Calculated properties

According to r²SCAN, rhombohedral Sc2Au2Zn15 in #166 has a states at the Fermi level of 0.34 per eV per atom.

At the r²SCAN level, tetragonal Y2CoNiC in #123 shows a states at the Fermi level of 0.39 per eV per atom.

According to r²SCAN, monoclinic Hf2ZrNi2Pt2As4 in #6 has a states at the Fermi level of 0.22 per eV per atom.

According to r²SCAN, monoclinic LaCe2YS4 in #10 has a states at the Fermi level of 0.70 per eV per atom.